## orthorhombic FeMn2Si [Pmmm, orthorhombic]
PBEsol results
remark: doubtful
bulk modulus: 238 GPa

## LaAuSi [I-4m2]
PBEsol results
bulk modulus: 99 GPa

## hexagonal AlGaN3Y [P63mc, hexagonal]
PET-MAD-S 1.6 (machine-learned potential) results
bulk modulus: 155 GPa

## NbWGe2Si2 [C2/m]
PBEsol results
bulk modulus: 189 GPa

## trigonal Be6OS5 [P31m, trigonal]
SevenNet-l3i5 (machine-learned potential) results
bulk modulus: 102 GPa

## trigonal C2Sb2Ti3V [P3m1, trigonal]
PBEsol results
bulk modulus: 157 GPa

## hexagonal AsC2GeZr4 [P-6m2, hexagonal]
PET-OMAD-S (machine-learned potential) results
bulk modulus: 148 GPa

## rhombohedral AgAuNiSr [R3m, rhombohedral]
PBEsol results
bulk modulus: 57 GPa

## hexagonal AlMoNi [P-6m2, hexagonal]
PBEsol results
bulk modulus: 196 GPa

## hexagonal LiSiZr [P-6m2, hexagonal]
PET-OMAD-S (machine-learned potential) results
bulk modulus: 95 GPa

## tetragonal AlCuMgTe4Zn [I-4, tetragonal]
MACE-MPA-0 (machine-learned potential) results
bulk modulus: 44 GPa

## CoNiAu2Sn8 [I4/mmm]
PBEsol results
bulk modulus: 85 GPa

## trigonal BrPTe [P3m1, trigonal]
rev-vdW-DF2 results
bulk modulus: 32 GPa

## tetragonal AgCdNaS4Si [I-4, tetragonal]
PBEsol results
bulk modulus: 53 GPa

## tetragonal Ag2HgSnTe4 [I-42m, tetragonal]
PET-OMat-S (machine-learned potential) results
bulk modulus: 36 GPa

## monoclinic Te2Zr [P21/m, monoclinic]
r2SCAN results
bulk modulus: 51 GPa

## Ag2CdI4 [P-42m]
optB88-vdW results
bulk modulus: 19 GPa

## W8Pd [I4/mmm]
PET-MAD-S 1.6 (machine-learned potential) results
bulk modulus: 250 GPa

## tetragonal zircon BiVO4 [I41/amd]
PBEsol results
bulk modulus: 122 GPa
measured: BiVO4 (C2/c): bulk modulus = 150 GPa

## orthorhombic Br4K3Na [Cmmm, orthorhombic]
PBEsol results
bulk modulus: 17 GPa

## ScAgSe2 [C2/m]
PBEsol results
bulk modulus: 53 GPa

## NbRuIrCo [Pmmm]
PET-OMat-S (machine-learned potential) results
bulk modulus: 256 GPa

## hexagonal BGeTa2 [P63/mmc, hexagonal]
PET-OMat-S (machine-learned potential) results
bulk modulus: 186 GPa

## tetragonal CuMgY2 [P4/mmm, tetragonal]
PBEsol results
bulk modulus: 52 GPa